First-principles data

AcHgO6I (space group P312)
functional: r2SCAN+D3(BJ)
lowest optical phonon at the zone centre (negative if imaginary): -38.98 cm⁻¹
mean electronic relative permittivity: 3.835
long-wavelength refractive index (mean over directions): 1.958
birefringence (extraordinary less ordinary index): -0.145

LaSeF (space group P63mc)
functional: SevenNet-0 (machine-learned potential)
formation energy: -2.90 eV per atom

3R-MoS2, at 1 GPa
functional: PBEsol+DMFT
largest lasting moment of a d shell in the paramagnet: 0.000 μB
largest instantaneous moment of a d shell: 1.726 μB

ScZrRuZn (space group F-43m)
functional: revTPSS
density of states within about 0.2 eV of the Fermi level: 0.718 states/eV per atom

tetragonal Ru2Ge3
functional: mBJ
calculated smallest direct gap: 0.331 eV
experiment: band gap 0.34 eV (tetragonal high-temperature phase, high-temperature phase, gap derived from resistivity, resistivity vs temperature)

ordered Mg0.2Zn0.8Se0.2Te0.8 (space group Imm2)
functional: r2SCAN
formation energy: -0.69 eV per atom

TaNbCo3Cu (space group R3m), +3% biaxial strain in the (0001) plane
functional: r2SCAN
lattice constant a: 4.933 Å
lattice constant c: 11.20 Å
density: 10.86 g/cm³
mean distance to the nearest neighbour: 2.463 Å
shortest distance from Nb to its first shell of neighbours: 2.667 Å
longest distance from Nb to its first shell of neighbours: 2.972 Å

Ca2CuO3 (space group Immm), -3% uniaxial strain along [100]
functional: r2SCAN
lowest optical phonon at the zone centre (negative if imaginary): 163.2 cm⁻¹

LaScIn2O6 (space group R-3), -0.8% uniaxial strain along [11-20]
functional: PBEsol
lowest optical phonon at the zone centre (negative if imaginary): 104.2 cm⁻¹
mean electronic relative permittivity: 4.250
long-wavelength refractive index (mean over directions): 2.062

LaPdZnGe2 (space group I-4m2), -1% biaxial strain in the (110) plane
functional: PBEsol
calculated band gap: 0.00 eV

Sc2TiIr3 (space group P2/m)
functional: r2SCAN+SOC
density of states within about 0.4 eV of the Fermi level: 0.520 states/eV per atom

TaNbC (space group Cm)
functional: PBEsol
density of states within about 0.4 eV of the Fermi level: 0.435 states/eV per atom
shear modulus (Hill average): 140.8 GPa
Young's modulus (Hill average): 360.1 GPa
highest zone-centre vibration of the computed cell: 685.4 cm⁻¹
energy of mixing from Nb2C and Ta2C in the P-31m structure: -2.685 meV/atom
Poisson's ratio (Hill average): 0.278

LiAg3I4 (space group I-42m)
functional: GW (G0W0@PBEsol)
calculated band gap: 3.17 eV

Ti3C2P (space group P63/mmc)
functional: PET-MAD-S 1.6 (machine-learned potential)
elastic constant C44: 182.1 GPa
Poisson's ratio (Hill average): 0.199
longitudinal speed of sound in a polycrystal: 9.211 km/s
transverse speed of sound in a polycrystal: 5.648 km/s
elastic Debye temperature: 816.8 K

YCu4Ag (space group F-43m), on the lattice of YPd4Ag
functional: PBEsol
remark: without LO-TO splitting
highest zone-center phonon frequency: 190 cm⁻¹

NiAu2Si (space group I4/mmm)
functional: MACE-MPA-0 (machine-learned potential)
formation energy: 0.10 eV per atom

MgGa (space group P-6m2)
functional: PBEsol
resistivity times mean free path, ρλ (in the basal plane): 7.177 10⁻¹⁶ Ω m²
resistivity times mean free path, ρλ (along c): 8.049 10⁻¹⁶ Ω m²

TaAu (space group P4/nmm), on the lattice of TaPt
functional: HSE06
calculated band gap: 0.00 eV

Y2Se2Te (space group P-3m1)
functional: PBEsol
elastic Debye temperature: 199.2 K

GaO (space group Immm), +1.5% biaxial strain in the (001) plane
functional: GFN1-xTB (tight binding)
remark: doubtful: it relaxed to a cell whose proportions differ from the given one's by over 8%
volume: 14.9 Å³ per atom

rhombohedral LaFeO3 (space group R-3c)
functional: N12
net magnetic moment: 0.48 μB per atom
experiment: LaFeO3 (orthorhombic perovskite, Pnma): saturation moment per atom 0.0088 μB (single crystal, in a saturating field, weak ferromagnetic moment of canted antiferromagnet, bulk)

hexagonal WSi2, +0.5% uniaxial strain along [1-100]
functional: r2SCAN+rVV10+SOC
remark: doubtful: the gap is so narrow that the bands may be crossed or inverted
calculated smallest direct gap: 0.788 eV

ordered Mg0.25Hg0.75S0.25Se0.5Te0.25 (space group Cm), +2.4% biaxial strain in the (100) plane, other dimensions held
functional: SevenNet-l3i5+D3(BJ) (machine-learned potential)
remark: without LO-TO splitting
highest zone-center phonon frequency: 284 cm⁻¹

Hf3Rh6Zn2Ga (space group Immm), at 5 GPa
functional: r2SCAN
remark: without LO-TO splitting
highest zone-center phonon frequency: 216 cm⁻¹